Simulation summary

## bixbyite In2O3 (space group Ia-3), Ti on In's site next to Zn on In's site, charge +1, spin 1/2, on the In site with 6 O at a mean 2.19 Å and the In site with 6 O at a mean 2.19 Å, about C1 symmetry, nucleus: O with 3 In at 2.16 to 2.26 Å, with the most spin
DD-PBE0 on HSE06 geometries results
remark: a lower, rearranged state exists
¹⁷O hyperfine coupling (Axx + Ayy + Azz)/3: -45.8 MHz
anisotropic ¹⁷O hyperfine coupling constant b (A∥ = a + 2b): -122 MHz
¹⁷O nuclear quadrupole coupling e²Qq/h: -12.9 MHz
N↑ − N↓ in the atom's Voronoi cell: 0.818 electrons

## cubic BAs (space group F-43m), interstitial H, charge +1, Cs symmetry, local vibrational mode: the highest of 3, an asymmetric B-H-As stretch
r2SCAN results
fractional contribution of the defect's hydrogen atom to the kinetic energy of the mode: 0.98
kinetic energy fraction of the mode localized on a B neighbor at 1.26 Å from the defect H: 0.02
angular deviation from ⟨111⟩ of the motion of the hydrogen atom in the defect: 6 degrees

## GeH4 adsorbed on GaN(0001), with NH2 on three in four of the top Ga atoms and NH3 on the rest, coverage 0.95 per nm², intact
RPBE-D3//r2SCAN+rVV10 results
remark: not checked against measurements; the slab has an unscreened polarization field
E_slab+ads − E_slab − E_ads,free: -0.21 eV

## acac ligand loss from Al(C2H5)2(acac)* to give Al(C2H5)2* and acac* on RuAl(110) with Al/Ru termination, acac: acetylacetonate
RPBE//rev-vdW-DF2 results
remark: this method puts whole depositions too far uphill
reaction energy relative to isolated adsorbed species, without coadsorbate interactions: 0.30 eV

## HfSiO4 (space group I41/amd), N on O's site next to Ti on Hf's site, charge 0, spin 1/2, about Cs symmetry, nucleus: N with 1 Si at 1.73 Å, 1 Ti at 2.06 Å and 1 Hf at 2.31 Å, part of the defect and with the most spin
HSE06 results
p contribution to the site's PAW-sphere spin magnetisation: 0.547 electrons

## wurtzite AlN with Zn on 8.33% of the cation sites and Hf on 8.33% of the cation sites, (0001) film at -3% biaxial strain, one quasi-random Al40Zn4Hf4N48 cell, uniform polarization reversal through the layered hexagonal structure
PBEsol results
remark: the same calculation in r2SCAN+rVV10 missed its lab check; real films switch at far lower fields
intrinsic coercive field from max. dE/dP along the path, forward switching: 44.2 MV/cm
theoretical intrinsic coercivity from the steepest slope of the polarization-reversal path, backward: 43.5 MV/cm

## diamond (carbon), Sb_C, charge 0, spin 1/2, about C3v symmetry, nucleus: C with 4 C at 1.54 to 1.55 Å, 6.13 Å from the atom with the most spin
PBEsol on HSE06 geometries results
remark: the cell is far too small for this state
isotropic ¹³C hyperfine coupling constant: 37.1 MHz
dipolar part of the ¹³C hyperfine interaction, (A∥ − A_iso)/2: 0.04 MHz
N↑ − N↓ in the atom's Voronoi cell: 0.007 electrons

## fluorinated m-HfO2(-111) at a coverage of 18.3 F atoms nm⁻², Cl atom (bonded to Ti; one of 3 alike) of intact adsorbed TiCl4, coverage = 0.76/nm2
r2SCAN ΔSCF on r2SCAN+rVV10 geometries results
remark: its lab check passed, but had no case like this; the surface is metastable, as it has a lower form; partly dissociated, with a bond stretched by over 18%; a bond of the surface opens
Cl 2p3/2 core-level binding energy (CLBE, from the surface's pre-adsorption vacuum level, aligned to one measured peak): 204.96 eV

## aqueous Hf-O scission with HF2⁻ as the etching species (Hf(OH)3-OHf(OH)3 cluster for HfO2), 2 additional explicit waters, etchant concentration 1 mol/L, via initial coordination of the entering group to the metal
PBE0-D3(BJ)/SMD//B3LYP-D4 results
remark: this method missed its lab check; includes the metal's uptake of water; the metal may hold too few waters; forms with a further bridge, which can be much lower, were left out
ΔG(isolated reactants → TS3) at 25 °C with the Hf-F bond forming in TS3: -75.3 kJ mol⁻¹

## organosilica glass (SiCOH) with Si:CH3 = 3:1 (model composition Si30C10O55H30), reaction Si-O + H2S → Si-SH + H-O of one molecule with one Si-O bond, attack on the Si of an SiO4 unit at one 1.63 Å bond chosen for a low saddle point, leaving O shared by 2 Si with a bridging angle of 126°
transition-state theory on r2SCAN+rVV10 results
remark: not checked against measurements; the glass is a bond-switching model; no tunnelling or back reaction
log10 prefactor (s⁻¹, incl. ZPE term, 25 °C): 11.9
log10 of the reaction rate constant k in s⁻¹ at 400 °C, starting from the molecular precursor state beside the bond: -1.2
decadic logarithm of the rate in s⁻¹, normalised per bond, with the dissolved molecules in equilibrium with 1 bar of gas at 400 °C: -4.3
log10 prefactor (s⁻¹, incl. ZPE term, 400 °C): 11.3
log10 of the reaction rate constant k in s⁻¹ at 900 °C, starting from the molecular precursor state beside the bond: 3.9
decadic logarithm of the rate in s⁻¹, normalised per bond, with the dissolved molecules in equilibrium with 1 bar of gas at 900 °C: -0.1

## a-In-Ga-O (cation ratio In:Ga = 2:1), O atom (bonded to 2 In and 2 Ga; 2.80 Å from the defect) at an O vacancy holding one H (charge +1; as H on metal; the missing O was bonded to 2 In and 1 Ga; nearest metals Ga at 1.9 Å, In at 2.3 Å, In at 2.6 Å, In at 3.2 Å and In at 3.4 Å)
HSE06 on r2SCAN geometries results
remark: such values missed their lab check; a learned potential made the glass
¹⁷O quadrupolar coupling constant C_Q: -4.07 MHz

## hexagonal boron nitride, C_B-O_N pair, experimental lattice parameters, charge state 0, Cs symmetry
HSE06 results
mean O–B distance (defect O to 2 B neighbours): 1.386 Å
mean C–N distance (defect C to 2 N neighbours): 1.400 Å

## a-InGaZnO (In:Ga:Zn = 1:4:1), O atom (bonded to 1 In and 2 Ga; 3.44 Å from the defect) at interstitial H (charge -1; as a hydroxyl; nearest metals Ga at 2.5 Å, Ga at 2.7 Å, In at 2.7 Å, In at 2.7 Å and Zn at 2.8 Å)
r2SCAN results
remark: such values missed their lab check; a learned potential made the glass; metals trap two of the electrons, and in HSE06 such forms are almost never as stable as charge +1; includes a lasting rearrangement of the glass
¹⁷O quadrupolar coupling constant C_Q: 4.31 MHz
EFG asymmetry parameter η: 0.33

## gas-phase reaction Hf(CH3O)(MeCp)2(CH3) + B(OH)(OSiH3)2 → Hf(OB(OSiH3)2)(CH3O)(MeCp)2 + CH4, second reactant: a molecular model of boron's hydroxyl; surface modeled: silica
PBE0-D3(BJ)//ωB97X-D3(BJ) results
remark: not checked against measurements; another of the model's groups binds in the highest saddle, which may lie too low
activation enthalpy ΔH‡ at 298 K for the singlet pathway from isolated reactants: 9.5 kJ mol⁻¹

## cubic W (tungsten) (space group Im-3m), randomly placed Ti atoms on W sites, c = 3.0/100 per lattice site
PBEsol results
minimum Ti–Ti nearest-neighbor distance: 2.74 Å
minimum Ti–W nearest-neighbor distance: 2.72 Å
minimum W–W nearest-neighbor distance: 2.70 Å

## stibnite antimony trisulfide (space group Pnma), Gd_Sb, substitutional on Wyckoff letter c (multiplicity 4), sulfur coordination number 5, mean neighbour distance 2.70 Å
HSE06 results
remark: this charge state isn't settled
shortest Gd–S separation, defect charge +2: 2.73 Å
displacement of Gd from the lattice site in charge state +2: 0.92 Å
shortest Gd–S separation, defect charge 0: 2.80 Å
displacement of Gd from the lattice site in charge state 0: 0.50 Å
shortest Gd–S separation, defect charge -2: 2.66 Å
displacement of Gd from the lattice site in charge state -2: 0.36 Å

## interstitial H in non-crystalline In-W oxide of metal ratio In:W = 14:1, EF at CBM, ½H2 as reference state, 156-atom structure no. 4
HSE06 (relaxed in HSE06) results
remark: a learned potential made the glass; not checked against measurements
formation energy at the most stable site in charge state +1: -1.45 eV
ΔEf(q = -1) at the lowest-energy site, with q = -1 limited to the hydride: 0.77 eV

## a-In-Zn-O (cation ratio In:Zn = 5:1), O atom (bonded to 3 In at 2.08 to 2.14 Å), quenched sample no. 6, free of defects
HSE06 on r2SCAN geometries results
remark: such values missed their lab check; a learned potential made the glass
¹⁷O quadrupolar coupling constant C_Q: 5.95 MHz

## wurtzite zinc oxide, N_O-V_Zn pair, charge -2, Cs symmetry, local vibrational mode: the 2nd highest of 3, mainly a stretch of Zn-N
HSE06 at r2SCAN's lattice results
remark: its lab check passed, but had no case like this
harmonic frequency: 647 cm^-1

## cubic Ga3AlP4 (space group P-43m), Ti_i, chemically ordered alloy
HSE06 results
remark: a lower state may be missing; this method missed its lab check
lowest stable charge state: 0.00 e

## N migration toward the surface in the Mo/Si-terminated tetragonal MoSi2(110) slab, N coverage 9.3 nm⁻² (5 per cell), least strongly bound atom, lowest-energy site at depth 2.15–4.3 Å → lowest-energy subsurface site at depth ≤ 2.15 Å, others stay on the surface
BEEF-vdW + harmonic transition-state theory on rescaled rev-vdW-DF2 geometries and vibrations results
remark: not checked against measurements; the layer reconstructs the surface, and other reconstructions may be lower
base-10 logarithm of the rate constant in s⁻¹ at 200 °C: 5.0
base-10 logarithm of the rate constant in s⁻¹ at 300 °C: 6.4
base-10 logarithm of the rate constant in s⁻¹ at 400 °C: 7.4

## (111) face of bare rhodium, ordered monolayer of the amine C8H19N (R-NH2 → RNH2*, R = octyl), 1-molecule cell, 4.02 molecules/nm²
optB88-vdW on rev-vdW-DF2 geometries results
remark: not checked against measurements
grafting energy per molecule from the vapour onto the ungrafted surface (favourable when negative): -1.98 eV

## Cu substituting for Al at the Σ5 (310)[001] symmetric tilt grain boundary in θ-CuAl2, 1.1 solute atoms/nm²
LAK + Landauer transport results
remark: the same calculation in r2SCAN missed its lab check on pure metals' clean boundaries; may include another fault beside the boundary; may not be converged
solute-induced increase in specific grain boundary resistance: 0.027 fΩ m²
AR: 0.551 fΩ m²
electron reflection coefficient R (mean): 33.4 %
Landauer G/A: 0.6057 ×10¹⁵ S/m²

## hexagonal lanthanum oxide (space group P-3m1), Hf_La-O_i pair, charge +2, spin 1/2, about C1 symmetry, nucleus: O with 1 O at 1.44 Å, 1 Hf at 2.27 Å and 3 La at 2.46 to 3.14 Å, part of the defect, 4.08 Å from the atom with the most spin
r2SCAN on HSE06 geometries results
remark: in a test radical the isotropic part was over 25% off the all-electron value
¹⁷O hyperfine coupling (Axx + Ayy + Azz)/3: -0.88 MHz
anisotropic ¹⁷O hyperfine coupling constant b (A∥ = a + 2b): -1.45 MHz